At the transition-state theory on rev-vdW-DF2//r2SCAN+rVV10 level, the reaction SnH4(g) → SnH3* + H* (dissociative adsorption) at the two atoms of one dimer (bare Si and bare Si) on otherwise H-terminated Si(001)-(2×1) (2.36 nm² surface cell) (remark: r2SCAN+rVV10 missed its lab check on barriers; a lower path may exist) shows a common logarithm of the barrier-crossing frequency per free site, in s⁻¹, from the gas at 1 Torr and 600 °C of 4.5, a common logarithm of the barrier-crossing frequency per free site, in s⁻¹, from the gas at 1 Torr and 800 °C of 4.1 and a common logarithm of the barrier-crossing frequency per free site, in s⁻¹, from the gas at 1 Torr and 1000 °C of 3.9.
According to transition-state theory on HSE06-D3(BJ)//r2SCAN+rVV10 with a CCSD(T) cluster correction, the reaction O-SiH2I* + NH2 → O-SiHI* + NH3 (hydrogen abstraction by a radical; following O-H* + SiH2I2 → O-SiH2I* + HI; the grafted Si is bonded to one O of the surface) on (101) face of α-cristobalite (SiO₂) bearing 4.9 single silanols (≡Si–OH) per square nanometre (1.63 nm² supercell) (remark: not checked against measurements; depends by tenths of an eV on whether the radical is hydrogen-bonded; depends on whether the radical takes a hydrogen bond) has a common logarithm of the reaction rate in s⁻¹ per open site under 1 Torr of reactant gas at 200 °C of 4.8, a common logarithm of the reaction rate in s⁻¹ per open site under 1 Torr of reactant gas at 300 °C of 4.4, a common logarithm of the reaction rate in s⁻¹ per open site under 1 Torr of reactant gas at 400 °C of 4.1, a base-10 log of the elementary-step rate constant, in s⁻¹, from the adsorbed initial state at 100 °C of 8.3, a base-10 log of the elementary-step rate constant, in s⁻¹, from the adsorbed initial state at 200 °C of 9.0 and a base-10 log of the elementary-step rate constant, in s⁻¹, from the adsorbed initial state at 300 °C of 9.5.